First-principles data

With PBEsol on r2SCAN geometries, we obtain for an Al_C center in HfC [Fm-3m, cubic] (element-rich limits at μ_i = μ_i(pure element) or where a vacancy formation energy reaches zero, other compounds neglected) (remark: not checked against measurements) a dissolution energy of Al from bulk Al (Hf-rich) of 3.58 eV and a dissolution energy of Al from bulk Al (C-rich) of 4.79 eV.
Calculations on the protolytic ligand substitution of TaF5(g) with CH3C(O)OH(g) that produces Ta(CH3C(O)O)F4(g) and releases HF(g) with ωB97M-V//ωB97X-D3(BJ) (remark: this method missed its lab check on activation energies; the saddle lies below the separated products) yield an enthalpy of activation at 298 K (singlet pathway, from separated reactants) of -24.2 kJ/mol.
With HSE06 ΔSCF on r2SCAN+rVV10 geometries, we obtain for a Zr atom (in C6H18N3Zr; bonded to 3 N, and to 3 O of the surface) of the adsorbed product of the step O-H* + Zr(NMe2)4 → O-Zr(NMe2)3* + HNMe2 on amorphous HfO2 with 6.7 OH per nm² (coverage 0.84 per nm²) (remark: its lab check passed, but had no case like this; one small patch, and a learned potential made the glass; its calibration, in a metal, may not carry over; the product may have lower forms; less sure for a transition metal in a compound) a Zr 3d5/2 binding energy (referenced to the vacuum level of the adsorbate-free surface, calibrated to one measured line) of 184.93 eV.
Calculations on the reaction Si-O + H2 → Si-H + H-O of one molecule with one Si-O bond in amorphous-phase ZrSiO4 (local geometry of one site picked for a low-energy final state: 1.67 Å bond from the attacked Si (4 O ligands) to the leaving O (bound to 1 Si and 2 Zr, angles to the bond 98° and 105°)) with r2SCAN+rVV10 (remark: barely checked against measurements; a learned potential made the glass; probably about 0.2 eV too low, to judge by coupled cluster on molecules; the search is unsure in glasses with a metal) yield a saddle-point energy (isolated molecule + pristine glass taken as zero) of 1.72 eV and an activation energy relative to the molecule's lowest-energy state next to the bond of 1.81 eV.
Calculations on an O atom (bonded to 1 Ga and 3 Zn at 1.91 to 2.12 Å) in non-crystalline Ga-Zn oxide of metal composition Ga:Zn = 1:2 (non-defective cell, melt-quench realization 7) with HSE06 on r2SCAN geometries (remark: such values missed their lab check; a learned potential made the glass) yield a C_Q(¹⁷O) of -3.68 MHz.
Calculations on one impact of a neutral 50 eV Ar atom on Si(111) carrying a monolayer of CH3, one on every top Si (incident along the normal, on a line that passes 1.03 Å from H 2.3 Å above the top and 1.30 Å from H 2.3 Å above the top, slab at 0 K) with r2SCAN molecular dynamics (remark: one trajectory, not a mean) yield a distance of closest approach between the projectile and any C atom of 2.03 angstrom, a distance of closest approach between the projectile and any H atom of 1.53 angstrom, a distance of closest approach between the projectile and any Si atom of 1.52 angstrom, a highest single-atom silicon recoil energy in the target of 11.96 eV, a highest single-atom carbon recoil energy in the target of 3.44 eV and a highest single-atom hydrogen recoil energy in the target of 1.61 eV.
With HSE06, we obtain for V_Ga–Si_Ga in InGaZnO4 [P2/m, monoclinic] (cation-ordered structure, total magnetic moment 1 μB for q = -1 and 0 μB for q = -2, metastable configuration at q = -1) (remark: one charge is never the lowest (negative U); such barriers missed their lab check, and real ones can be far lower) a classical e⁻ capture barrier (CCD curve crossing, q_initial = -1) of 0.05 eV, an electron capture barrier from Marcus theory (initial charge state -1) of 0.13 eV and an activation barrier for capture of a hole at charge -2, Marcus model of 0.04 eV.
With ωB97X-D3(BJ), we obtain for the gas-phase abstraction Ru(Me-amd)2(CO)2 + OH → Ru(CH3NC(CH2)NCH3)(Me-amd)(CO)2 + H2O (Me-amd: N,N'-dimethylacetamidinate) a C–H bond distance (reacting bond, first reactant) of 1.10 angstrom, a first-reactant Mayer bond order for the C–H bond that undergoes reaction of 0.95, a first reactant's Hirshfeld charge on ruthenium of 0.42 e and a C Hirshfeld charge (reaction site, first reactant) of -0.10 e.
With harmonic transition-state theory on rev-vdW-DF2, we obtain for *MoO2(HBr)(NH2)Br → *MoO2(NH2)Br + *HBr on β-Mo2N(001) (Mo/N-terminated) (remark: this method missed its lab check on barriers; the program warned about an electronic state; no saddle was found on the path) a base-10 logarithm of the forward reaction rate constant in s⁻¹ at 200 °C of 11.1, a base-10 logarithm of the forward reaction rate constant in s⁻¹ at 300 °C of 11.7, a base-10 logarithm of the forward reaction rate constant in s⁻¹ at 400 °C of 12.2 and a 300 °C reverse rate constant per site at unit coverages, log10(k/s⁻¹) of 10.1.
Calculations on the reaction AlH(CH3)2* → AlH(CH3)* + CH3* on Al/Ni-terminated NiAl(110) precovered with 2.4 dmap per nm² (1.64 nm² cell, dmap: 1-dimethylamino-2-propoxide) with harmonic transition-state theory on r2SCAN+rVV10//rev-vdW-DF2 (remark: the same calculation in rev-vdW-DF2 missed its lab check on clean surfaces' barriers; the layer has a lower arrangement that the search missed; any barrier to entering the layer is left out) yield a log10 of the reactive sticking coefficient at 300 °C, neglecting site blocking by the layer of 0.0.
Calculations on SiC [F-43m] (in uniaxial strain normal to (110), lateral lattice held) with RPBE (remark: not checked against measurements) yield a theoretical strength σ_th without Poisson contraction (uniaxial strain, first Cauchy stress peak) of 51.2 GPa and an engineering strain corresponding to the ideal tensile strength of 24 %.
Calculations on the reaction WF6 → WF5* + F* (dissociative adsorption) on bare, siloxane-bridged (0001) surface of α-quartz SiO2 (cell area 1.44 nm²) with r2SCAN+rVV10 yield a TS bond length of the new W-O bond of 1.95 angstrom, a TS bond length of the new F-Si bond of 1.62 angstrom, a saddle-point distance R(W···F) of the bond broken in the reaction of 2.71 angstrom and a saddle-point distance R(O···Si) of the bond broken in the reaction of 2.33 angstrom.
With DLPNO-CCSD(T)/CBS//B3LYP-D4 plus ωB97M-V/SMD solvation, we obtain for the aqueous cleavage of the B-N bond of B(NH2)2-NHB(NH2)2 (a cluster model of boron nitride) by HF (3 further explicit waters, etchant at 1 mol/L, associative path) (remark: this method missed its lab check; the change with temperature is unreliable; probably overstates the barrier, as another protonated group would leave first) a common logarithm of the transition-state theory (TST) rate per bond per second in 1 molar etchant at 80 °C of 4.9.
With HSE06-D3(BJ)//r2SCAN+rVV10, we obtain for the reaction Ga* + Cl* + HBr(g) → GaBr* + HCl(g) at a top Ga atom (originally bonded to 3 N and 2 Cl) on GaN(0001) with 3 Cl per 4 outermost Ga atoms (1.05 nm² supercell) (remark: not checked against measurements; the polar slab has an unscreened field) a reaction energy of the ligand's uptake of -0.20 eV.
With DD-r2SCAN, we obtain for As on Al's site in wurtzite AlN [P63mc] (net spin 1 μB at charge -3 and 0 μB at charge -4) (remark: one charge is never the lowest (negative U); an unsure charge correction; such barriers missed their lab check, and real ones can be far lower) a classical e⁻ capture barrier (CCD curve crossing, q_initial = -3) of 0.04 eV and an electron capture barrier from Marcus theory (initial charge state -3) of 0.04 eV.
Calculations on Al substituting for Si at the tetragonal WSi2(110)/Ta-terminated WC-type TaN(0001) coincidence interface (interfacial solute density of one atom per 0.71 nm², 4:9 surface cells in coincidence at 0.2°, TaN side strained by 3.1% and 2.3%) with PBEsol (remark: the same calculation in r2SCAN missed its lab check; an idealized interface, with no sites tried inside the TaN; the conductor would break within itself first) yield a Rice-Wang embrittlement energy per solute atom, signed negative for embrittlers and positive for cohesion enhancers, solute ending up on the TaN fracture surface of 1.24 eV.
With PBEsol, we obtain for YPtGe2 [Immm] (r2SCAN structure, axes a < b < c) a (ρ₀λ)_a, constant mean free path of 18.4 ×10⁻¹⁶ Ω m², a (ρ₀λ)_b, constant mean free path of 39.9 ×10⁻¹⁶ Ω m², a (ρ₀λ)_c, constant mean free path of 22.2 ×10⁻¹⁶ Ω m² and a ρλ (constant λ, from direction-averaged σ) of 24.1 ×10⁻¹⁶ Ω m².
With rev-vdW-DF2, we obtain for F/2H-WSe2 (adatom on a free-standing monolayer, ε_xx = ε_yy = +2%) (remark: such values missed their lab check) a (+/0) defect level above the top of the valence band of 0.01 eV, a (+/0) defect level below the bottom of the conduction band of 1.36 eV, a (+1/0) charge transition level relative to the vacuum level of -5.40 eV, a (0/-) defect level above the top of the valence band of 0.49 eV, a (0/-) defect level below the bottom of the conduction band of 0.88 eV and a (0/-1) charge transition level relative to the vacuum level of -4.91 eV.
Calculations on the reaction WBr5(g) + 5 SiH(CH3)3(g) → W(s) + 5 SiBr(CH3)3(g) + 5/2 H2(g) with ωB97M-V with measured sublimation enthalpies (remark: this method missed its lab check) yield a heat of reaction at 298 K (ΔH) of -5.28 eV.
Calculations on the intermediate in the aqueous cleavage of the Ga-N bond of Ga(OH)2(H2O)-NHGa(OH)2(H2O) (a cluster model of GaN) by NH3 (3 further explicit waters, etchant at 1 mol/L, a path on which the metal first binds the new group; at this point: with the bond whole and a new group other than water on the metal) with ωB97M-V/SMD//B3LYP-D4 yield a Wiberg bond order between the central Ga and the leaving N of 0.50.
With HSE06, we obtain for Sc_Mg–Sc_Mg in periclase (MgO) (charge 0, spin 1, about D2h symmetry, nucleus: O with 6 Mg at 2.08 to 2.11 Å, 4.67 Å from the atom with the most spin, mean of 4 alike) an isotropic ¹⁷O HFCC of -0.42 MHz, an electron–nuclear dipolar coupling constant T for ¹⁷O (A∥ = A_iso + 2T) of -0.12 MHz, an oxygen-17 quadrupole coupling constant (QCC) of 0.16 MHz, a η of 0.26 and a Voronoi atomic spin population ρ of 0.001 electrons.
With RPBE on rescaled r2SCAN geometries, we obtain for He bound to the N vacancy in Ta2N [P-31m, trigonal] (minimum-energy N site, He bound to 3 Ta, vacancy formation energy included, chemical potentials from He gas and the pure element for N) (remark: not checked against measurements) a solution energy without ZPE correction of 6.39 eV and a ZPE-corrected solution energy (ZPE from r2SCAN) of 6.50 eV.
With LC-ωPBE-D3(BJ)/SMD//B3LYP-D4, we obtain for Si–O bond cleavage in SiF3-OSn(OH)3 (tin silicate cluster model) by OH⁻ in aqueous solution (explicit solvation by 3 further H2O, 1 mol dm⁻³ etchant, by an associative mechanism) (remark: this method missed its lab check; the change with temperature is unreliable; the metal has fewer neighbors than in many solids, so may react far more easily than its film; the metal may hold too few waters; forms with a further bridge, which can be much lower, were left out) a common logarithm of the transition-state theory (TST) rate per bond per second in 1 molar etchant at 80 °C of 8.3.
Calculations on a vanadium atom occupying a Ga lattice site in GaSb-I (total spin moment of 2 μB in the 0 charge state and 3 μB in the -1 charge state) with HISS (remark: this method missed its lab check) yield a (0/-) defect level above the top of the valence band of 0.39 eV and a (0/-) defect level below the bottom of the conduction band of 0.69 eV.